Computed values

| Compound | Space group | Functional | Remark | Mixing enthalpy with respect to Imm2 Al5P2AsSb2 and Imm2 Al5N2AsSb2 [meV per atom] |
|---|---|---|---|---|
| Al5PNAsSb2 | Cm | optB88-vdW | doubtful: it includes the strain energy of another functional's geometry | 36.07 |